Computed values

LiZrCu4 in #216, sheared by +4.5% between the [110] and [001] axes by PBEsol → lowest zone-center optical phonon frequency (negative if imaginary) 110.6 cm^-1
Ca3SiO5 in P-43m by r2SCAN → CBM effective mass 0.45 m₀
mercury(II) molybdate in #15, +1.6% uniaxial deformation along [100] by LDA → calculated energy band gap 2.0 eV
CSi2 in I-4m2 by r2SCAN → DOS near EF (about ±0.2 eV) 0.109 states/eV per atom, shear modulus (VRH average) 102.7 GPa, aggregate Young's modulus Y (VRH) 252.7 GPa, c11 251.1 GPa, c12 73.50 GPa, c13 123.0 GPa
Sr3CaO8 in #3 by MS2 → calculated energy band gap 3.7 eV
CaLaPd2As2 in #164, +3.6% uniaxial deformation along [11-20] by r2SCAN → lowest zone-center optical phonon frequency (negative if imaginary) 64.59 cm^-1
YPtGe in #186 by MACE-MPA-0 (machine-learned potential) → volume 20 Å³ per atom
Cd7S4Se3 in #160 by Stillinger-Weber (force field) (remark: without LO-TO splitting) → highest Γ-point phonon frequency 372 cm^-1
Ba2Nb2O7 in #12 by r2SCAN+D3(BJ) → low-frequency dielectric constant 8
GaAl3P3Sb in #25, keeping the GaAl3P3As lattice by PBEsol → lowest zone-center optical phonon frequency (negative if imaginary) 51.66 cm^-1
MgTiIrPt in #119 by PBEsol → θD^el 363.3 K
GaBrI2 in #2, under 4 GPa by r2SCAN+D3(BJ) → volume 31 Å³ per atom
SrNiSeO6 in #149 by PBEsol → hole conductivity effective mass (directional harmonic mean) 2.782 m₀, shear modulus (VRH average) 56.58 GPa, aggregate Young's modulus Y (VRH) 146.1 GPa, c11 244.2 GPa, c12 98.79 GPa
ZrSnTe4 in I-4 by r2SCAN → volume 40 Å³ per atom
ScTiB4 in #191, (2,2) superlattice by PBEsol → volume 9 Å³ per atom
AgLiHgSiTe4 in #82 by r2SCAN → enthalpy of formation -0.3 eV atom⁻¹